Simulation summary

At the HSE06 ΔSCF on r2SCAN+rVV10 geometries level, a surface Hf atom (bonded to 7 O; 2.0 Å below the adsorbate-free surface's top heavy atom) beside reacted HF (split into F (on Hf) and H (on O)) on hydroxylated monoclinic HfO2(-111), with 2.3 terminal OH, 2.3 bridging OH and 2.3 H2O per nm² (coverage 0.76 per nm²) (remark: its lab check passed, but had no case like this; other products may be lower; less sure for a transition metal in a compound) shows a Hf 4f7/2 binding energy shift relative to the substrate peak of 0.30 eV.